DFT-r2SCAN run on Ti2FePtNi4Pd4 (P1, triclinic), in the Mn2FePtNi4Pd4 lattice finished: net spin moment = 0.43 μB per atom
DFT-PBEsol run on Sc2GeO4 (R-3m, rhombohedral), at a pressure of 6 GPa finished: harmonic mean of the directional hole effective masses = 2.119 m0
DFT-r2SCAN run on BiTe (bismuth monotelluride) (Fm-3m, cubic), biaxially strained by +0.75% in the (001) plane finished: D(E) averaged from about 0.2 eV below to about 0.2 eV above E_F = 0.790 states/eV per atom, average Fermi velocity = 11.85 10⁵ m/s, E(ε) − E(0) = 1.469 meV/atom, average in-plane stress (tensile positive) = 0.908 GPa
HSE06+BSE run on ZnN6 (zinc nitride) (C2, monoclinic) finished: binding energy of the lowest Q = 0 exciton = 2.626 eV, lowest bright exciton energy = 4.211 eV